Computed values

According to r²SCAN, the (001) surface plane of alpha-SiZr (7.9 Å slab) has a density of states within about 0.2 eV of the Fermi level of 0.792 states/eV per atom.
At the PBEsol level, the (10-10) surface of Hf2S (P63/mmc) (11.6 Å film) shows a density of states within about 0.2 eV of the Fermi level of 0.752 states/eV per atom.
At the PBEsol level, a (112̄0)-oriented slab of CTa (ca. 8 Å thick, outermost tantalum exchanged for tungsten) shows a density of states within about 0.2 eV of the Fermi level of 0.599 states/eV per atom.
At the PBEsol level, a (001) film of CoCu2 (about 11 Å thick, with Ag for the outermost Cu) shows a density of states within about 0.2 eV of the Fermi level of 0.826 states/eV per atom, a spin polarisation near the Fermi level of -62.92 % and a largest spin moment on one atom of 1.728 μB.
At the r²SCAN level, the (010) surface plane of orthorhombic TiW₂ (Cmmm, orthorhombic) (6.7 Å slab) shows a density of states within about 0.2 eV of the Fermi level of 1.093 states/eV per atom.
According to PBE+D3(BJ), a nanosheet of monoclinic Pt₄S₃Se₄Te (Pm, monoclinic) (2L) (remark: doubtful) has a density of states within about 0.2 eV of the Fermi level of 0.160 states/eV per atom.
At the WC level, beta-AlNi shows a density of states within about 0.2 eV of the Fermi level of 0.413 states/eV per atom and a mean Fermi velocity of 7.364 10⁵ m/s.
At the PBEsol level, the (112̄0) surface plane of L11 CuNi (R3̄m, rhombohedral) (3.8 Å slab) shows a density of states within about 0.2 eV of the Fermi level of 0.998 states/eV per atom, a spin polarisation near the Fermi level of -62.65 % and a largest spin moment on one atom of 0.657 μB.
According to PBEsol, the (10-10) surface of PdAu (R-3m) (4.1 Å film) has a density of states within about 0.2 eV of the Fermi level of 1.041 states/eV per atom.
According to PBEsol, the (110) surface of CoNi3B2 (Fmm2) (3.6 Å film) has a density of states within about 0.2 eV of the Fermi level of 0.912 states/eV per atom, a spin polarisation near the Fermi level of -45.01 % and a largest spin moment on one atom of 1.120 μB.
According to WC, the (001) surface of Fe (Fm-3m) (18.7 Å film) (remark: doubtful) has a density of states within about 0.2 eV of the Fermi level of 1.851 states/eV per atom.
According to optB88-vdW, the (100) surface of CuSe2 (Pnnm) (9.9 Å film) has a density of states within about 0.2 eV of the Fermi level of 0.583 states/eV per atom.
At the PBEsol level, the (100) surface plane of monoclinic AgCu₂Sn (P2₁/m, monoclinic) (10.0 Å slab) shows a density of states within about 0.2 eV of the Fermi level of 0.359 states/eV per atom.
At the PBEsol level, the (100) surface plane of tetragonal KNi₂Se₂ (I4/mmm, tetragonal) (7.8 Å slab) shows a density of states within about 0.2 eV of the Fermi level of 0.995 states/eV per atom.
At the PBEsol level, the (010) surface plane of orthorhombic ordered PtGe₀.₅Si₀.₅ (Pmc2₁, orthorhombic) (6.1 Å slab) shows a density of states within about 0.2 eV of the Fermi level of 0.535 states/eV per atom.
According to rev-vdW-DF2, the (112̄0) surface plane of trigonal MoTaW (P3m1, trigonal) (6.8 Å slab) has a density of states within about 0.2 eV of the Fermi level of 0.983 states/eV per atom.
At the PBE+D3(BJ) level, a sheet of ZrSeTe (P-3m1) (3 layers) shows a density of states within about 0.2 eV of the Fermi level of 0.251 states/eV per atom.
At the LDA level, the (010) surface plane of orthorhombic ordered W₀.₂Mo₀.₈ (Fmmm, orthorhombic) (8.8 Å slab) shows a density of states within about 0.2 eV of the Fermi level of 0.911 states/eV per atom.
At the PBEsol level, the (101̄0) surface plane of hexagonal Cu₅W (P6₃22, hexagonal) (11.6 Å slab) shows a density of states within about 0.2 eV of the Fermi level of 0.806 states/eV per atom.
At the PBE level, the (101̄0) surface plane of rhombohedral Al₂Co₃Cu₃ (R3̄m, rhombohedral) (5.8 Å slab) shows a density of states within about 0.2 eV of the Fermi level of 0.883 states/eV per atom, a spin polarisation near the Fermi level of -54.99 % and a largest spin moment on one atom of 1.479 μB.
At the PW91 level, the (010) surface plane of orthorhombic ordered W₀.₅Mo₀.₅ (Cmmm, orthorhombic) (6.7 Å slab) (remark: doubtful) shows a density of states within about 0.2 eV of the Fermi level of 0.917 states/eV per atom.
At the PBEsol level, the (100) surface of orthorhombic NiGe (Pnma) (10.7 Å film) shows a density of states within about 0.2 eV of the Fermi level of 0.442 states/eV per atom.
According to PBE, the (100) surface plane of D023 Al₃Zr (6.0 Å slab) has a density of states within about 0.2 eV of the Fermi level of 0.713 states/eV per atom.
At the LDA level, monoclinic HfTaTe₄ (P2/m, monoclinic) shows a density of states within about 0.2 eV of the Fermi level of 0.509 states/eV per atom.